Computed values

Within PBEsol ΔSCF on r2SCAN+rVV10 geometries, a surface Ta atom (bonded to H and 3 N, and to C of the adsorbate; level with the adsorbate-free surface's top heavy atom) beside reacted HCOOH (split into CH2O (on Ta) and O (on Ta)) on bare θ-TaN(0001), ending in Ta (surface concentration Γ = 1.12 nm⁻²) (remark: its lab check passed, but had no case like this; the surface is metastable, as it has a lower form; other products may be lower) is found to have a core-level Ta 4f7/2 binding-energy shift (relative to the substrate's own line) of -0.58 eV.